[r²SCAN] amorphous oxide with a metal composition of In:Ga:Zn = 1:4:1, O atom (bonded to 1 In, 1 Ga and 2 Zn at 1.94 to 2.22 Å), pristine structure from quench run 5 (remark: such values missed their lab check; a learned potential made the glass; the sign means little, as η is near 1): quadrupole coupling C_Q of ¹⁷O = 2.46 MHz, field-gradient asymmetry η = 0.96
[r²SCAN] amorphous In-Ga-Zn oxide (In:Ga:Zn = 4:1:1), O atom (of a hydroxyl; neighbours In at 2.14 Å (which has 5 O), In at 2.30 Å (5 O), In at 2.34 Å (5 O); H at 0.991 Å; 0.99 Å from the defect) at an O vacancy holding two H (charge +2; as one H on metal and a hydroxyl; the missing O was bonded to 4 In; nearest metals In at 2.1 Å, In at 2.3 Å, In at 2.5 Å, In at 2.6 Å and Ga at 3.3 Å) (remark: such values missed their lab check; a learned potential made the glass): quadrupole coupling C_Q of ¹⁷O = -5.01 MHz, field-gradient asymmetry η = 0.46
[r²SCAN] amorphous InGaO_x (In/Ga = 2/1), O atom (bonded to 2 In and 1 Ga at 1.82 to 2.12 Å), pristine structure from quench run 3 (remark: such values missed their lab check; a learned potential made the glass): quadrupole coupling C_Q of ¹⁷O = 5.84 MHz, field-gradient asymmetry η = 0.22
[LAK on r2SCAN geometries] amorphous oxide with a metal composition of In:Ga:Zn = 3:2:1, O atom (bonded to 2 In and 1 Ga; 2.78 Å from the defect) at an O vacancy holding two H (charge +2; as one H on metal and a hydroxyl; the missing O was bonded to 2 In and 2 Ga; nearest metals Ga at 1.7 Å, In at 2.3 Å, In at 2.4 Å, Ga at 2.6 Å and In at 3.5 Å) (remark: such values missed their lab check; a learned potential made the glass): quadrupole coupling C_Q of ¹⁷O = 5.79 MHz
[HSE06 on r2SCAN geometries] amorphous In-Ga oxide (In:Ga = 1:2), O atom (bonded to 2 In and 2 Ga at 1.82 to 2.29 Å), defect-free, quenched sample 6 (remark: such values missed their lab check; a learned potential made the glass): quadrupole coupling C_Q of ¹⁷O = -2.52 MHz
[HSE06 on r2SCAN geometries] amorphous InZnO_x (In/Zn = 5/1), O atom (bonded to 4 In at 2.10 to 2.43 Å), pristine structure from quench run 3 (remark: such values missed their lab check; a learned potential made the glass): quadrupole coupling C_Q of ¹⁷O = 5.05 MHz
[HSE06 on r2SCAN geometries] amorphous oxide with a metal composition of In:Ga:Zn = 2:1:3, O atom (bonded to 1 In, 1 Ga and 1 Zn at 1.82 to 2.12 Å), pristine structure from quench run 7 (remark: such values missed their lab check; a learned potential made the glass): quadrupole coupling C_Q of ¹⁷O = 5.63 MHz
[HSE06 on r2SCAN geometries] amorphous oxide with a metal composition of In:Ga:Zn = 1:1:2, O atom (bonded to 2 In, 1 Ga and 1 Zn; 3.53 Å from the defect) at an O vacancy with one H 4.3 Å away (charge -1; as H on metal; the missing O was bonded to 2 In and 2 Zn; the metals nearest to the vacant site are In at 1.7 Å, Zn at 1.9 Å, Zn at 2.0 Å, Zn at 2.6 Å and Zn at 3.3 Å) (remark: such values missed their lab check; a learned potential made the glass; it may ionize in a larger cell; metals trap two of the electrons, and in HSE06 such forms are almost never as stable as charge +1; includes a lasting rearrangement of the glass): quadrupole coupling C_Q of ¹⁷O = -3.98 MHz
[r²SCAN] amorphous In-Zn oxide (In:Zn = 1:5), O atom (bonded to 1 In and 3 Zn; 2.72 Å from the defect) at interstitial H (charge -1; as H on metal; nearest metals Zn at 1.6 Å, In at 1.9 Å, Zn at 2.2 Å, Zn at 3.1 Å and In at 3.2 Å) (remark: such values missed their lab check; a learned potential made the glass; usually not the lowest form at this charge; includes a lasting rearrangement of the glass): quadrupole coupling C_Q of ¹⁷O = 1.67 MHz, field-gradient asymmetry η = 0.89
[r²SCAN] amorphous GaZnO_x (Ga/Zn = 1/1), O atom (bonded to 2 Ga and 1 Zn; 3.32 Å from the defect) at an O vacancy holding two H (charge 0; as two H on metals; the missing O was bonded to 1 Ga and 2 Zn; nearest metals Ga at 1.8 Å, Zn at 2.0 Å, Zn at 2.1 Å, Zn at 2.8 Å and Zn at 3.7 Å) (remark: such values missed their lab check; a learned potential made the glass): quadrupole coupling C_Q of ¹⁷O = -4.43 MHz, field-gradient asymmetry η = 0.75
[LAK on r2SCAN geometries] amorphous GaZnO_x (Ga/Zn = 2/1), O atom (bonded to 2 Ga and 1 Zn; 3.14 Å from the defect) at an O vacancy (charge 0; the missing O was bonded to 3 Ga; nearest metals Ga at 1.5 Å, Ga at 1.9 Å, Ga at 2.2 Å, Ga at 3.1 Å and Zn at 3.4 Å) (remark: such values missed their lab check; a learned potential made the glass; includes a lasting rearrangement of the glass): quadrupole coupling C_Q of ¹⁷O = 3.89 MHz
[HSE06 on r2SCAN geometries] amorphous InGaZnO4 of low density (5.24 g/cm³), O atom (bonded to 2 Ga and 1 Zn; 3.59 Å from the defect) at interstitial H (charge +1; as a hydroxyl; nearest metals Zn at 2.5 Å, In at 2.7 Å, Zn at 3.0 Å, Zn at 3.1 Å and Ga at 3.4 Å) (remark: such values missed their lab check; a learned potential made the glass; includes a lasting rearrangement of the glass): quadrupole coupling C_Q of ¹⁷O = 3.59 MHz
[r²SCAN] amorphous InGaO_x (In/Ga = 1/5), O atom (bonded to 2 In and 2 Ga; 3.05 Å from the defect) at interstitial H (charge -1; as a hydroxyl; nearest metals Ga at 2.4 Å, Ga at 2.7 Å, In at 2.7 Å, Ga at 2.8 Å and In at 3.2 Å) (remark: such values missed their lab check; a learned potential made the glass; it may ionize in a larger cell; metals trap two of the electrons, and in HSE06 such forms are almost never as stable as charge +1): quadrupole coupling C_Q of ¹⁷O = 2.91 MHz, field-gradient asymmetry η = 0.53
[HSE06 on r2SCAN geometries] amorphous GaZnO_x (Ga/Zn = 5/1), O atom (bonded to 2 Ga and 1 Zn; 2.80 Å from the defect) at an O vacancy (charge +2; the missing O was bonded to 2 Ga and 1 Zn; nearest metals Ga at 1.6 Å, Ga at 2.4 Å, Zn at 2.8 Å, Ga at 3.4 Å and Ga at 3.6 Å) (remark: such values missed their lab check; a learned potential made the glass): quadrupole coupling C_Q of ¹⁷O = 6.09 MHz
[LAK on r2SCAN geometries] amorphous In-Ga-Zn oxide (In:Ga:Zn = 3:1:1), O atom (bonded to 4 In; 2.86 Å from the defect) at an O vacancy holding one H (charge -1; as H on metal; the missing O was bonded to 2 In, 1 Ga and 1 Zn; nearest metals Zn at 2.0 Å, Ga at 2.1 Å, In at 2.3 Å, In at 2.5 Å and In at 3.2 Å) (remark: such values missed their lab check; a learned potential made the glass; it may ionize in a larger cell; metals trap two of the electrons, and in HSE06 such forms are almost never as stable as charge +1): quadrupole coupling C_Q of ¹⁷O = 1.83 MHz
[LAK on r2SCAN geometries] amorphous In-Ga-Zn oxide (In:Ga:Zn = 1:3:6), O atom (of a hydroxyl; neighbours Ga at 1.92 Å (which has 4 O), Zn at 1.98 Å (4 O); H at 0.980 Å; 0.98 Å from the defect) at interstitial H (charge -1; as a hydroxyl; nearest metals Zn at 2.4 Å, Ga at 2.4 Å, Ga at 2.6 Å, Ga at 2.8 Å and Zn at 3.1 Å) (remark: such values missed their lab check; a learned potential made the glass; metals trap two of the electrons, and in HSE06 such forms are almost never as stable as charge +1): quadrupole coupling C_Q of ¹⁷O = -5.56 MHz, field-gradient asymmetry η = 0.77
[HSE06 on r2SCAN geometries] amorphous GaZnO_x (Ga/Zn = 1/2), O atom (bonded to 2 Ga and 1 Zn; 3.30 Å from the defect) at an O vacancy holding two H (charge 0; as two H on metals; the missing O was bonded to 1 Ga and 3 Zn; nearest metals Ga at 1.8 Å, Zn at 2.1 Å, Zn at 2.2 Å, Zn at 3.1 Å and Zn at 3.2 Å) (remark: such values missed their lab check; a learned potential made the glass; includes a lasting rearrangement of the glass): quadrupole coupling C_Q of ¹⁷O = 6.29 MHz
[HSE06 on r2SCAN geometries] non-crystalline Ga2O3, O atom (neighbours Ga at 1.86 Å (which has 5 O), Ga at 1.88 Å (4 O), Ga at 2.01 Å (4 O); 2.1 Å from the defect) at an O vacancy (charge +2; the missing O was bonded to 3 Ga; nearest metals Ga at 1.9 Å, Ga at 2.2 Å, Ga at 2.9 Å, Ga at 3.0 Å and Ga at 3.2 Å) (remark: such values missed their lab check; a learned potential made the glass; includes a lasting rearrangement of the glass): quadrupole coupling C_Q of ¹⁷O = 5.33 MHz, field-gradient asymmetry η = 0.41
[HSE06 on r2SCAN geometries] amorphous In-Ga-Zn oxide (In:Ga:Zn = 2:3:1), O atom (bonded to 2 In and 1 Ga at 1.81 to 2.15 Å), defect-free, quenched sample 8 (remark: such values missed their lab check; a learned potential made the glass): quadrupole coupling C_Q of ¹⁷O = 5.46 MHz
[LAK on r2SCAN geometries] amorphous In-Zn oxide (In:Zn = 1:2), O atom (bonded to 2 In and 1 Zn; 2.97 Å from the defect) at an O vacancy (charge +2; the missing O was bonded to 1 In and 3 Zn; nearest metals Zn at 2.5 Å, In at 2.8 Å, Zn at 2.9 Å, Zn at 3.0 Å and Zn at 3.1 Å) (remark: such values missed their lab check; a learned potential made the glass): quadrupole coupling C_Q of ¹⁷O = 3.36 MHz
[r²SCAN] amorphous In-Ga oxide (In:Ga = 3:1), O atom (bonded to 3 In at 2.05 to 2.13 Å), defect-free, quenched sample 6 (remark: such values missed their lab check; a learned potential made the glass): quadrupole coupling C_Q of ¹⁷O = 4.76 MHz, field-gradient asymmetry η = 0.27
[r²SCAN] amorphous GaZnO_x (Ga/Zn = 1/5), O atom (bonded to 1 Ga and 2 Zn at 1.79 to 2.00 Å), pristine structure from quench run 4 (remark: such values missed their lab check; a learned potential made the glass): quadrupole coupling C_Q of ¹⁷O = 5.17 MHz, field-gradient asymmetry η = 0.51
[HSE06 on r2SCAN geometries] amorphous InGaO_x (In/Ga = 1/1), O atom (bonded to 3 In and 1 Ga at 1.90 to 2.29 Å), pristine structure from quench run 7 (remark: such values missed their lab check; a learned potential made the glass): quadrupole coupling C_Q of ¹⁷O = 2.12 MHz